{"compound": "Ga2GeSe", "space_group": "P-4m2", "method": "hybrid DFT (HSE06)", "net magnetization [Bohr magnetons per atom]": 0.0}
{"compound": "Ti2Co2SnTe(112) surface", "space_group": "P-4m2", "system": "no spin", "method": "r2SCAN+rVV10", "surface energy per unit area [J/m2]": 2.1}
{"compound": "W2ReC3(11-21) surface", "space_group": "P-62c", "method": "DFT (PBEsol)", "surface energy per unit area [J/m2]": 3.9}
{"compound": "BeB2C4N2", "space_group": "P-3m1", "method": "r2SCAN+rVV10", "D_calc [g cm⁻³]": 3.37, "E_hull (compound itself excluded from the hull) [meV atom⁻¹]": 280, "energy of cohesion [eV per atom]": 6.72}